Computed values

r2SCAN+rVV10//rev-vdW-DF2 run on reaction RhO(MeCp)* → RhO* + (MeCp)* on Rh(100) (remark: the same calculation in rev-vdW-DF2 missed its lab check; a bond is so stretched that an adsorbate may be little more than its pieces) finished: forward barrier E_a,fwd, referenced to the adsorbed reactant = 0.56 eV
optB88-vdW//rev-vdW-DF2 run on Ta(CH3O)4(NH2)* → Ta(CH3O)4* + NH2* on TaN(10-11) (ε phase, N-term.) (remark: the same calculation in rev-vdW-DF2 missed its lab check; a bond is so stretched that an adsorbate may be little more than its pieces) finished: forward barrier E_a,fwd, referenced to the adsorbed reactant = 0.63 eV